Calculated properties

We ran RPBE ΔSCF on r2SCAN+rVV10 geometries on a surface Cu atom (bonded to 9 Cu, and to O of the adsorbate; 0.1 Å above the adsorbate-free surface's top heavy atom) beside intact adsorbed iPrOH on clean Cu(111) surface (adsorbed at an areal density of 1.14/nm²) and found that its binding energy E<sub>b</sub> of the copper 2p3/2 level with respect to the Fermi energy after calibration to one experimental line is 932.43 eV and its Cu 2p3/2 core-level shift with respect to the substrate line is -0.38 eV.